DFT results

Formula & Space group & Case & Method & Remark & Result \\
\hline
Ni2PdIn & P4/mmm & - & DFT-PBEsol & - & elastic constant C13 149.9 GPa; elastic constant C33 207.0 GPa; elastic constant C44 98.22 GPa; largest spin moment on one atom 0.295 μB; Poisson's ratio (Hill average) 0.334; longitudinal speed of sound in a polycrystal 5.027 km/s \\
Ti2Pt2GeSi & R3m & ε_biax = -1% in the (0001) plane & DFT-PBEsol & doubtful & mean electronic relative permittivity 18.43; long-wavelength refractive index (mean over directions) 4.293 \\
TiNiCuSi2 & I-4m2 & - & MACE-MPA-0 (machine-learned potential) & - & volume 13.3 Å³ per atom \\
BeCd2ZnTe4 & R3m & - & DFT-r2SCAN & - & lowest optical phonon at the zone centre (negative if imaginary) 27.01 cm⁻¹ \\
Sc2InAl3N6 & P3m1 & - & r²SCAN+rVV10 & - & hole mass (harmonic mean over directions) 0.658 m_e \\
AlInV2O8 & C2/m & - & MGGAC & doubtful & hole mass (harmonic mean over directions) 2.060 m_e \\
Sc3In3Al2N8 & P2/m & - & CAM-B3LYP & - & theoretical band gap 6.08 eV \\
Na3BiSe4 & Cmmm & - & DFT-PBEsol & - & volume 25.0 Å³ per atom \\
RbC2N2Br & C2/m & ε_biax = -1.5% in the (001) plane & G0W0+BSE & - & binding energy of the lowest direct exciton 3.051 eV; energy of the lowest bright exciton 6.261 eV; refractive index at 589 nm with excitons 1.566 \\
NbMo2Si6 & C222 & - & DFT-r2SCAN & - & lattice constant a 4.683 Å; lattice constant b 8.054 Å; lattice constant c 6.536 Å; density 6.107 g/cm³; mean distance to the nearest neighbour 2.544 Å \\
La6LuScO2 & Fm-3m & +1% biaxial strain in the (001) plane, other dimensions held & DFT-PBEsol & - & density of states within about 0.2 eV of the Fermi level 0.869 states/eV per atom; energy relative to the unstrained cell 2.212 meV/atom; mean in-plane stress, positive in tension 1.336 GPa \\
LiYSe2 & I41/amd & - & DFT-HSE06 & - & theoretical band gap 2.43 eV \\
Ta2WCB2 & Amm2 & - & HISS+SOC & - & density of states within about 0.2 eV of the Fermi level 0.362 states/eV per atom \\
Ag2AlGaO4 & P-3m1 & 1 + 1 superlattice & DFT-PBEsol & - & bulk modulus 163 GPa \\
Sc3Bi2AgSe8 & R3m & - & DFT-r2SCAN & - & hole mass (harmonic mean over directions) 0.667 m_e \\
LaIrRh & Imma & - & OFR2 & doubtful: it includes the strain energy of another functional's geometry & energy of formation -0.74 eV per atom \\